Simulation summary

1. BaCu4O4 (P4/nbm), La substituting for Ba, 1 in 4: r²SCAN+D3(BJ)-ATM average DOS within approximately ±0.4 eV of the Fermi level 0.532 states/eV per atom, spin polarization around the Fermi energy -29.27 %, net spin magnetic moment per cell 6.891 Bohr magnetons, largest local magnetic moment (spin contribution) 0.353 Bohr magnetons
2. SrIrSi (P2_13), (001) facet, 12.9-Å-thick slab: r²SCAN+D3(BJ) average DOS within approximately ±0.2 eV of the Fermi level 0.474 states/eV per atom
3. 1T-PtSe2 (P-3m1), Y substituting for Pt, 1 in 9: OFR2 (remark: doubtful: it includes the strain energy of another functional's geometry) energy of substitution -2.37 eV
4. Ru4CoAl5 (P4/mmm): r2SCAN average DOS within approximately ±0.2 eV of the Fermi level 0.672 states/eV per atom
5. Au (Fm-3m): LDA (VWN) average DOS within approximately ±0.4 eV of the Fermi level 0.292 states/eV per atom
6. CaHfGeO5 (C2/c), nitrogen on the oxygen site (site 1 of 3), 1 in every 20 substituted: PBEsol net spin magnetic moment per cell 1 Bohr magnetons, largest local magnetic moment (spin contribution) 0.666 Bohr magnetons
7. Cu2HgSiS4 (I-42m), (100) facet, 5.4-Å-thick slab: HSE06 computed direct band gap 1.794 eV
8. Ca3LaNi8 (R3m), neutral calcium vacancy (next to 4 Ca and 12 Ni), supercell of 36 atoms: r²SCAN+rVV10 average DOS within approximately ±0.4 eV of the Fermi level 0.783 states/eV per atom
9. AuCu4Sn (F-43m), indium on the tin site, 1 in every 4 substituted: HSE06 (remark: doubtful) energy of substitution -0.30 eV
10. BaRh2Sb (R-3m), (11-20) facet, 6.7-Å-thick slab: r2SCAN electron work function 3.41 eV
11. Pd2Se3, neutral selenium-on-palladium antisite defect in a sheet, supercell of 20 atoms: HISS computed maximum bandgap in the neighbourhood of the Fermi energy 1.334 eV, computed occupied-unoccupied gap 1.334 eV
12. RhPtAg (P2/m): r2SCAN computed VBM–CBM gap 0.00 eV